Simulation summary

PtSe2, sheet, +4% uniaxial strain in its plane, at right angles to a shortest lattice vector, other dimensions held; LDA; calculated band gap E_g 1.12 eV
tetragonal CsGeBrI₂ (P4/mmm, tetragonal), in the unit cell of CsGeClI₂; rev-vdW-DF2 (remark: doubtful: so small a gap may close between the k-points); calculated band gap E_g 0.10 eV
orthorhombic tin difluoride; rev-vdW-DF2; calculated band gap E_g 3.38 eV
Bi2Te2Se (R3m); B3PW91; calculated band gap E_g 1.06 eV [experimental value: Bi2Te2Se (R-3m): band gap = 0.3 eV]
PbFCl-type BaFI, under uniaxial strain of -2.25% in the [110] direction; r²SCAN (remark: doubtful: it relaxed to a cell whose proportions differ from the given one's by over 8%); calculated band gap E_g 4.49 eV
molybdic anhydride, ultrathin sheet, biaxially strained in plane by -1.5%; HSE06; calculated band gap E_g 2.58 eV
trigonal AgAuI₂ (P3m1, trigonal); LDA; calculated band gap E_g 0.53 eV
tetragonal Hf₂ZrSiO₈ (I-4m2, tetragonal), +1.5% biaxial strain parallel to (001); GW (G₀W₀@PBE); calculated band gap E_g 6.02 eV
wurtzite AlSb (P63mc), +1.5% shear strain between [11-20] and [0001]; GW (G₀W₀@PBE); calculated band gap E_g 1.43 eV [experimental value: unstrained AlSb (F-43m): band gap = 1.65 eV (300 K)]
BiSbI6, sheet; PBEsol; calculated band gap E_g 2.29 eV
Au3Ag2In2Bi3 (C2/m); PBEsol; calculated band gap E_g 0.00 eV
orthorhombic plumbous oxide (Pmn2₁, orthorhombic), +0.8% biaxial strain parallel to (010); PBE0@PBE (remark: doubtful: the step to a band edge, which was taken from another method's bands, may not hold here); calculated band gap E_g 3.30 eV [experimental value: unstrained PbO (phase not stated): band gap = 2.8 eV]
nitratine (nitrate of soda) (R-3c, rhombohedral); GLLB-SC; calculated band gap E_g 5.57 eV
Cu2O (Pn-3m); optB88-vdW; calculated band gap E_g 0.50 eV [experimental value: band gap = 2.17 eV (300 K, direct)]
monoclinic Sc₂GeSiO₇ (Cm, monoclinic), +0.8% biaxial strain parallel to (001); LDA; calculated band gap E_g 4.34 eV
PbSiP2 (R3m), at 2 GPa; rVV10; calculated band gap E_g 0.00 eV